{"formula": "NbRu3", "sg": "P63/mmc", "xc": "MACE-MPA-0 (machine-learned potential)", "remark": "without LO-TO splitting", "highest-frequency Γ mode without LO–TO splitting [cm-1]": 187}
{"formula": "KTlTeSe4", "sg": "Cm", "case": "(001) in-plane biaxial strain of +1.6%", "xc": "GGA-PBEsol", "remark": "without LO-TO splitting", "highest-frequency Γ mode without LO–TO splitting [cm-1]": 234}
{"formula": "Mg4BiAsN6", "sg": "Cm", "case": "fixed Mg4BiSbN6 cell", "xc": "GGA-PBEsol", "remark": "without LO-TO splitting", "highest-frequency Γ mode without LO–TO splitting [cm-1]": 720}
{"formula": "Ca2HgCuP2", "sg": "P-6m2", "xc": "vdW-DF2", "remark": "doubtful: it relaxed to a cell whose proportions differ from the given one's by over 8%; without LO-TO splitting", "highest-frequency Γ mode without LO–TO splitting [cm-1]": 219}
{"formula": "LaYRu2Co2B4", "sg": "C222", "xc": "HSE", "remark": "without LO-TO splitting", "highest-frequency Γ mode without LO–TO splitting [cm-1]": 763}
{"formula": "CuHg2InTe4", "sg": "Cm", "xc": "r²SCAN", "remark": "without LO-TO splitting", "highest-frequency Γ mode without LO–TO splitting [cm-1]": 166}
{"formula": "YMoC2", "sg": "P63/mmc", "xc": "SG4", "remark": "without LO-TO splitting", "highest-frequency Γ mode without LO–TO splitting [cm-1]": 624}
{"formula": "Zr3VC4", "sg": "Cmmm", "xc": "GGA-PBEsol", "remark": "without LO-TO splitting", "highest-frequency Γ mode without LO–TO splitting [cm-1]": 729}